Calculations on a surface Ta atom (bonded to H and 5 N; 0.5 Å below the adsorbate-free surface's top heavy atom) beside reacted HF (split into F (on Ta) and H (on Ta)) on clean c-TaN(100) with a distorted structure (coverage 0.65 per nm²) with RPBE ΔSCF on r²SCAN+rVV10 geometries (remark: its lab check passed, but had no case like this; the thin slab distorts; the surface is metastable, as it has a lower form; the slab is probably too thin, so it may be 0.4 eV off; other products may be lower) yield a XPS chemical shift of Ta 4f7/2 from the substrate component of -0.32 eV.
With PBEsol ΔSCF on r²SCAN+rVV10 geometries, we obtain for a Ta atom (bonded to 5 F, and to Ru of the surface) of intact adsorbed TaF5 on bare Ru(0001) (coverage 0.99 per nm²) (remark: not checked against measurements; less sure for a transition metal in a compound) a shift in Ta 4f7/2 core ionisation energy (binding energy plus adsorbate-free surface work function) relative to tantalum attached to 5 F in TaF₅ gas of -4.79 eV.
Calculations on a Ta atom (bonded to 5 F, and to 3 O of the surface) of intact adsorbed TaF5 on amorphous Al2O3 with 7.2 OH per nm² (coverage 0.90 per nm²) with r²SCAN ΔSCF on r²SCAN+rVV10 geometries (remark: not checked against measurements; one small patch, and a learned potential made the glass; the surface is metastable, as it has a lower form; a bond of the surface opens; less sure for a transition metal in a compound) yield a shift in Ta 4f7/2 core ionisation energy relative to tantalum attached to 5 F in TaF₅ gas of -3.29 eV, a Ta 4f7/2 initial-state shift vs. Ta bound to 5 F in TaF₅(g) of -1.70 eV and a final-state term of ΔBE(Ta 4f7/2) vs. gas-phase TaF₅ (reference Ta bonded to 5 F) of -1.59 eV.
With r²SCAN ΔSCF on r²SCAN+rVV10 geometries, we obtain for a Ta atom (in Cl4Ta; bonded to 4 Cl, and to Si of the surface) of reacted TaCl5 (split into Cl4Ta (on Si) and Cl (on Si)) on clean Si(100)-p(2×2) surface with asymmetric dimers (coverage 0.85 per nm²) (remark: not checked against measurements; other products may be lower; less sure, as electrons probably drifted into a level that the hole pulls down; less sure for a transition metal in a compound) a shift in Ta 4f7/2 core ionisation energy relative to tantalum attached to 5 Cl in TaCl₅ gas of -3.66 eV and a final-state term of ΔBE(Ta 4f7/2) vs. gas-phase TaCl₅ (reference Ta bonded to 5 Cl) of -2.86 eV.
With RPBE ΔSCF on r²SCAN+rVV10 geometries, we obtain for a Ta atom (in Cl4Ta; bonded to 4 Cl, and to 4 Mo of the surface) of the adsorbed product of the step TaCl5 → TaCl4* + Cl* on bare Mo(110) (coverage 0.89 per nm²) (remark: not checked against measurements; the product may have lower forms; less sure for a transition metal in a compound) a shift in Ta 4f7/2 core ionisation energy (binding energy plus adsorbate-free surface work function) relative to tantalum attached to 5 Cl in TaCl₅ gas of -5.71 eV.
Calculations on a Ta atom (in C12H29N3Ta; bonded to 3 N, and to 2 Si and Ti of the surface) of reacted Ta(NtBu)(NEt2)3 (split into C12H29N3Ta (on Si and Ti) and C4H10N (on Si and Ti)) on bare C54-TiSi2(001) (coverage 0.64 per nm²) with r²SCAN ΔSCF on r²SCAN+rVV10 geometries (remark: not checked against measurements; the thin slab distorts; the surface is metastable, as it has a lower form; other products may be lower; less sure for a transition metal in a compound) yield a core-level Ta 4f7/2 binding-energy shift (relative to Ta bonded to 4 N in gaseous Ta(NtBu)(NEt2)3, after adding the adsorbate-free surface's work function) of -1.73 eV, an initial-state part of the Ta 4f7/2 shift (relative to Ta bonded to 4 N in gaseous Ta(NtBu)(NEt2)3, after adding the adsorbate-free surface's work function) of 0.54 eV and a final-state (screening) part of the Ta 4f7/2 shift (relative to Ta bonded to 4 N in gaseous Ta(NtBu)(NEt2)3, after adding the adsorbate-free surface's work function) of -2.27 eV.
Calculations on a Ta atom (in C8H24N4Ta; bonded to 4 N, and to Rh of the surface) of reacted Ta(NMe2)5 (split into C8H24N4Ta (on Rh) and C2H6N (on Rh)) on Rh(111) (clean surface) (coverage 1.01 per nm²) with RPBE ΔSCF on r²SCAN+rVV10 geometries (remark: not checked against measurements; other products may be lower; less sure for a transition metal in a compound) yield a core-level Ta 4f7/2 binding-energy shift (relative to Ta bonded to 5 N in gaseous Ta(NMe2)5, after adding the adsorbate-free surface's work function) of -0.19 eV.
Calculations on a Ta atom (bonded to 5 Cl, and to 2 Cu of the surface) of intact adsorbed TaCl5 on Cu(111) (clean surface) (coverage 1.14 per nm²) with r²SCAN ΔSCF on r²SCAN+rVV10 geometries (remark: not checked against measurements; less sure for a transition metal in a compound) yield a shift in Ta 4f7/2 core ionisation energy (binding energy plus adsorbate-free surface work function) relative to tantalum attached to 5 Cl in TaCl₅ gas of -4.30 eV, a Ta 4f7/2 BE shift due to initial-state effects, relative to Ta with bonds to 5 Cl in TaCl₅ vapor, with the adsorbate-free surface's WF added of -0.71 eV and a core-hole screening part of ΔEB(Ta 4f7/2) relative to Ta coordinated by 5 Cl in TaCl₅(g), with the adsorbate-free work function Φ added of -3.59 eV.
With RPBE ΔSCF on r²SCAN+rVV10 geometries, we obtain for a Ta atom (bonded to 5 N, and to 2 Ir of the surface) of intact adsorbed Ta(NMe2)5 on Ir(111) (clean surface) (coverage 0.98 per nm²) (remark: not checked against measurements; partly dissociated, with a bond stretched by over 18%; less sure for a transition metal in a compound) a core-level Ta 4f7/2 binding-energy shift (relative to Ta bonded to 5 N in gaseous Ta(NMe2)5, after adding the adsorbate-free surface's work function) of 0.49 eV.
Calculations on a Ta atom (bonded to 5 Br) of gaseous tantalum pentabromide (TaBr5) (isolated molecule) with PBEsol ΔSCF on r²SCAN+rVV10 geometries (remark: its lab check passed, but lacked some of these elements; less sure for a transition metal in a compound) yield a shift in Ta 4f7/2 core ionisation energy relative to tantalum attached to 5 Cl in TaCl₅ gas of -0.65 eV.
Calculations on a Ta atom (in Cl4Ta; bonded to 4 Cl, and to 2 Ru and 2 Al of the surface) of reacted TaCl5 (split into Cl4Ta (on Al and Ru) and Cl (on Al and Ru)) on clean (110)-oriented RuAl surface (coverage 1.00 per nm²) with r²SCAN ΔSCF on r²SCAN+rVV10 geometries (remark: not checked against measurements; other products may be lower; less sure for a transition metal in a compound) yield a shift in Ta 4f7/2 core ionisation energy (binding energy plus adsorbate-free surface work function) relative to tantalum attached to 5 Cl in TaCl₅ gas of -4.84 eV, a Ta 4f7/2 BE shift due to initial-state effects, relative to Ta with bonds to 5 Cl in TaCl₅ vapor, with the adsorbate-free surface's WF added of -1.89 eV and a core-hole screening part of ΔEB(Ta 4f7/2) relative to Ta coordinated by 5 Cl in TaCl₅(g), with the adsorbate-free work function Φ added of -2.95 eV.
Calculations on a Ta atom (in C8H24N4Ta; bonded to 4 N, and to N of the surface) of the adsorbed product of the step N-H* + Ta(NMe2)5 → N-Ta(NMe2)4* + HNMe2 on β-Si3N4(0001) with 6.0 NH2 and 6.0 NH per nm² (coverage 0.67 per nm²) with HSE06 ΔSCF on r²SCAN+rVV10 geometries (remark: not checked against measurements; the product may have lower forms; less sure for a transition metal in a compound) yield a core-level Ta 4f7/2 binding-energy shift (relative to Ta bonded to 5 N in gaseous Ta(NMe2)5) of -0.81 eV.
Calculations on a Ta atom (bonded to 5 O) of gaseous pentaethoxotantalum (Ta(OEt)5) (isolated molecule) with HSE06 ΔSCF on r²SCAN+rVV10 geometries (remark: its lab check passed, but lacked some of these elements; less sure for a transition metal in a compound) yield a shift in Ta 4f7/2 core ionisation energy relative to tantalum attached to 5 Cl in TaCl₅ gas of -2.61 eV.
Calculations on a Ta atom (in C8H24N4Ta; bonded to 4 N, and to Co and Si of the surface) of reacted Ta(NMe2)5 (split into C8H24N4Ta (on Co and Si) and C2H6N (on Si)) on clean CoSi₂(111) with the surface stacking sequence Si/Co/Si (coverage 0.91 per nm²) with RPBE ΔSCF on r²SCAN+rVV10 geometries (remark: not checked against measurements; other products may be lower; less sure for a transition metal in a compound) yield a core-level Ta 4f7/2 binding-energy shift (relative to Ta bonded to 5 N in gaseous Ta(NMe2)5, after adding the adsorbate-free surface's work function) of 0.02 eV.
Calculations on a Ta atom (bonded to 5 Cl, and to O of the surface) of intact adsorbed TaCl5 on α-cristobalite SiO2(101) with 2.4 OSiMe3 and 2.4 OH per nm² (coverage 0.61 per nm²) with HSE06 ΔSCF on r²SCAN+rVV10 geometries (remark: not checked against measurements; one of several forms of this termination; less sure, as electrons probably drifted into a level that the hole pulls down; less sure for a transition metal in a compound) yield a shift in Ta 4f7/2 core ionisation energy relative to tantalum attached to 5 Cl in TaCl₅ gas of -1.60 eV.
Calculations on a Ta atom (bonded to 5 N, and to O of the surface) of intact adsorbed Ta(NMe2)5 on amorphous InGaZnO4 with 6.9 OH per nm² (coverage 0.86 per nm²) with HSE06 ΔSCF on r²SCAN+rVV10 geometries (remark: not checked against measurements; one small patch, and a learned potential made the glass; the surface is metastable, as it has a lower form; at best metastable, as a reacted form is lower; less sure for a transition metal in a compound) yield a core-level Ta 4f7/2 binding-energy shift (relative to Ta bonded to 5 N in gaseous Ta(NMe2)5) of 0.23 eV.
With PBEsol ΔSCF on r²SCAN+rVV10 geometries, we obtain for a surface Ta atom (bonded to 6 C; 2.3 Å below the surface's top heavy atom; one of 13 alike) of clean (100)-oriented TaC surface (remark: its lab check passed, but had no case like this) a XPS chemical shift of Ta 4f7/2 from the substrate component of -0.13 eV.
Calculations on a Ta atom (bonded to 5 I) of gaseous tantalum pentaiodide (TaI5) (isolated molecule) with PBEsol ΔSCF on r²SCAN+rVV10 geometries (remark: its lab check passed, but lacked some of these elements; less sure for a transition metal in a compound) yield a shift in Ta 4f7/2 core ionisation energy relative to tantalum attached to 5 Cl in TaCl₅ gas of -1.47 eV.
Calculations on a Ta atom (in C10H31N5Ta; bonded to 5 N, and to O of the surface) of reacted Ta(NMe2)5 (turned into C10H31N5Ta (with H from the slab, on Hf and O)) on hydroxylated monoclinic HfO₂ (1̄11) facet with 2.3 terminal OH and 2.3 μ-OH groups per nm² (coverage 0.76 per nm²) with HSE06 ΔSCF on r²SCAN+rVV10 geometries (remark: not checked against measurements; other products may be lower; less sure for a transition metal in a compound) yield a core-level Ta 4f7/2 binding-energy shift (relative to Ta bonded to 5 N in gaseous Ta(NMe2)5) of 0.19 eV.
Calculations on a Ta atom (bonded to 5 F) of gaseous tantalum pentafluoride (TaF5) (isolated molecule) with PBEsol ΔSCF on r²SCAN+rVV10 geometries (remark: its lab check passed, but lacked some of these elements; less sure for a transition metal in a compound) yield a shift in Ta 4f7/2 core ionisation energy relative to tantalum attached to 5 Cl in TaCl₅ gas of 2.08 eV.